When ordered Mg0.5Zn0.5SnO3 (R3, no. 146) (pressurized to 8 GPa) is calculated with r²SCAN, the hole mass (harmonic mean over directions) is 1.988 m_e. When ordered WSe0.5Te1.5 (P3m1, no. 156) (uniaxially strained by -2.4% along [11-20]) is calculated with PBE0, the calculated smallest direct gap is 2.144 eV.